transition-state theory on r2SCAN+rVV10 predicts that the reaction O-H* + GaMe3 → O-GaMe2* + CH4 (GaMe3 = trimethylgallium) at a full inhibitor layer of aniline (bound by aniline + OH* → C6H6N* + H2O; 4.2 per nm²), less one molecule per cell, on amorphous HfO₂ with 6.7 OH/nm² (1.19 nm² cell, gas at 10 Pa) (remark: not checked against measurements; one patch of a glass that a learned potential made; with estimated vibrations) has a log10 of the net turnover frequency in s⁻¹ at 150 °C, neglecting competing reactions of -0.3, a log10 of the net turnover frequency in s⁻¹ at 250 °C, neglecting competing reactions of -0.9 and a log10 of the net turnover frequency in s⁻¹ at 350 °C, neglecting competing reactions of -1.3.